{"compound": "PF3 on Al/Rh-terminated RhAl(110) with 7.9 preadsorbed P atoms/nm²", "system": "A = 1.01 nm²", "method": "rev-vdW-DF2", "remark": "the layer has a lower arrangement that the search missed; the search may have missed a lower arrangement of the layer", "Bader charge on the adsorbate (net) [e]": -0.09, "Δφ on adsorption [eV]": 0.25, "highest-frequency harmonic mode of the adsorbate [cm⁻¹]": 807}
{"compound": "CH2OH* on Rh(111) at an acac precoverage of 1.9 nm⁻²", "system": "1.57 nm² cell, acac: acetylacetonate", "method": "rev-vdW-DF2", "Bader charge on the adsorbate (net) [e]": 0.00, "Δφ on adsorption [eV]": -0.06, "highest-frequency harmonic mode of the adsorbate [cm⁻¹]": 3132}
{"compound": "HCl adsorbed on Ru/Si-terminated CsCl-type RuSi(110) precovered with 7.2 Cl per nm²", "system": "0.97 nm² cell", "method": "rev-vdW-DF2", "remark": "an adsorbed state may be short-lived", "Bader charge on the adsorbate (net) [e]": -0.04, "Δφ on adsorption [eV]": 0.10, "highest-frequency harmonic mode of the adsorbate [cm⁻¹]": 2350}
{"compound": "NH on the Al-precovered (14.3 atoms nm⁻²), Al/Co-terminated CoAl(110) surface", "system": "A = 0.91 nm²", "method": "rev-vdW-DF2", "Bader charge on the adsorbate (net) [e]": -1.68, "Δφ on adsorption [eV]": -0.28, "highest-frequency harmonic mode of the adsorbate [cm⁻¹]": 3371}
{"compound": "(CH3)3CNH2 adsorbed on Mo(110) precovered with 1.1 PhMe per nm²", "system": "A = 1.75 nm²", "method": "rev-vdW-DF2", "Bader charge on the adsorbate (net) [e]": -0.02, "Δφ on adsorption [eV]": -0.45, "highest-frequency harmonic mode of the adsorbate [cm⁻¹]": 3320}
{"compound": "TaCl5/Pd(111), clean surface", "system": "0.95 intact molecules per nm²", "method": "r2SCAN+rVV10", "Bader charge on the adsorbate (net, positive for electron loss) [e]": -0.26, "ΔΦ [eV]": 0.42}
{"compound": "CHCHCHCHCH on the Al-terminated (100) surface of NiAl", "method": "rev-vdW-DF2", "Bader charge on the adsorbate (net) [e]": -3.48, "change in work function due to adsorption of one adsorbate per 1.0 nm² [eV]": -0.16, "highest-frequency harmonic mode of the adsorbate [cm⁻¹]": 2969}
{"compound": "NF3 adsorbed on Si(100)-(2×1), with one F on each dimer atom", "system": "coverage 0.85 per nm², intact", "method": "r2SCAN+rVV10", "remark": "at best metastable, as a reacted form is lower in r2SCAN+rVV10", "Bader charge on the adsorbate (net, positive for electron loss) [e]": -0.01, "ΔE_vac on adsorption [eV]": -0.16}
{"compound": "atomic C adsorbed on Ir(111) precovered with 7.8 CO per nm²", "system": "1.03 nm² cell", "method": "rev-vdW-DF2", "Bader charge on the adsorbate (net) [e]": -0.46, "Δφ on adsorption [eV]": 0.00, "highest-frequency harmonic mode of the adsorbate [cm⁻¹]": 603}
{"compound": "atomic H adsorbed on Ru(10-15) precovered with 8.9 CO per nm²", "system": "1.35 nm² cell", "method": "rev-vdW-DF2", "remark": "the search may have missed a lower arrangement of the layer", "Bader charge on the adsorbate (net) [e]": -0.21, "Δφ on adsorption [eV]": 0.01, "highest-frequency harmonic mode of the adsorbate [cm⁻¹]": 1164}
{"compound": "SiH2I adsorbed on Si-terminated NbSi2(10-12) precovered with 6.5 Br per nm²", "system": "A = 1.53 nm²", "method": "rev-vdW-DF2", "remark": "the surface itself rearranges; the layer rearranges into a higher form than its reference, and a lower one may exist", "Bader charge on the adsorbate (net) [e]": 0.03, "Δφ on adsorption [eV]": 0.21, "highest-frequency harmonic mode of the adsorbate [cm⁻¹]": 2180}
{"compound": "SiH2Cl adsorbed on Si-terminated tetragonal MoSi2(112) precovered with 6.5 Br per nm²", "system": "1.24 nm² cell", "method": "rev-vdW-DF2", "remark": "the surface itself rearranges; the layer rearranges into a higher form than its reference, and a lower one may exist; the layer has a lower arrangement that the search missed", "Bader charge on the adsorbate (net) [e]": 0.02, "Δφ on adsorption [eV]": -0.23, "highest-frequency harmonic mode of the adsorbate [cm⁻¹]": 2194}